Simulation summary

Task: estimate the r²SCAN+rVV10 result for polar orthorhombic (Pca21) HfO2 with uncompensated vacancies on 1.56% of the O sites ((111) film at +2% biaxial strain, Hf32O63 cell).
Answer: volume per cation 33.81 Å³, average polar distortion amplitude per anion, measured from the fluorite positions 0.274 Å and mean in-plane stress (tensile positive) 6.9 GPa

Task: estimate the r²SCAN-D4//ωB97X-D3(BJ) result for gaseous PhCN (name: benzonitrile) (remark: this method's mean absolute error is over its lab check's limit).
Answer: vertical ionisation energy (VIE) 9.57 eV and AEA 0.30 eV

Q: What does r²SCAN+rVV10 give for O/Al(100) with 18.9 O atoms nm⁻² adsorbed on the originally clean surface (simulation cell with a 1.27 nm² cross-section parallel to the surface) (remark: a rebuilt layer, which a real surface needn't reach)?
A: The avg. Bader partial charge prior to modification, surface Al binding 2 added O is 0.00 e, the starting mean length of the surviving Al–Al back bonds at surface Al to which 2 added O will be bonded is 2.832 Å and the average backbond length to Al after the modification for surface Al bound to 2 of the added O (intact backbonds only) is 2.967 Å.

Task: estimate the r2SCAN result for H at an interstitial site neighboring a C-site vacancy (H_i–V_C) in 4H-SiC (polytype 4H, defect charge +1, C position with 4-fold Si coordination at 1.89 Å).
Answer: Bader charge of one Si atom 1.8 Å from the defect center (lower value of the 2 types at that distance) 2.56 e, net Bader charge of one silicon atom located 1.8 Å from the center of the defect, for the higher-valued of 2 kinds of site there 2.66 e, Si Bader charge (mean of 2 atoms, 2.2 Å from defect centre) 2.00 e, C Bader charge (mean of 4 atoms, 2.8 Å from defect centre) -2.72 e, C Bader charge (mean of 3 atoms, 3.0 Å from defect centre) -2.67 e and net atomic charge from Bader analysis for one C atom 3.1 Å from the center of the defect -2.68 e